{"formula": "the gas-phase reaction Ge(triaz)2 → Ge(triaz) + triaz", "case": "triaz: 1,3-diisopropyltriazenido", "xc": "PBE0-D3(BJ)", "shortest Ge-N distance to the leaving ligand in the reactant [Å]": 1.970, "longest Ge-N bond length to the leaving ligand in the reactant [Å]": 2.272, "Wiberg-Mayer bond order to the leaving group (total)": 1.07, "net Bader charge on the leaving group in the reactant [e]": -0.60, "electronic bond dissociation energy without fragment relaxation [kJ/mol]": 338}